DFT results

## Al4ZrTi2O12 [R-3], +3% uniaxial strain along [11-20], other dimensions held
DFT-PBEsol results
remark: doubtful
electron effective mass: 2.47 m_e

## orthorhombic N₃Cl [Cmc2₁], at 2 GPa
HSE06+D3 results
electron effective mass: 1.26 m_e

## C2H6Hg2O6S2 [C2/c], at 6 GPa
HSEsol+SOC results
electron effective mass: 0.71 m_e

## tetragonal Be₂Cd₃SSe₄ [I4̄m2]
DFT-r2SCAN results
electron effective mass: 0.16 m_e

## Na3LaAs2 [P-3m1]
DFT-PBEsol results
remark: doubtful
electron effective mass: 0.61 m_e

## trigonal SrPb₂Te₃ [P3̄m1]
DFT (LDA) results
electron effective mass: 0.16 m_e

## monoclinic C₁₃H₁₀N₄O₅ [C2], +3% biaxial strain in the (010) plane
r²SCAN+D3(BJ)-ATM results
electron effective mass: 3.93 m_e

## Rb3TaTe4 [I-43m], +1.2% biaxial strain in the (001) plane
DFT-HSE06 results
electron effective mass: 0.81 m_e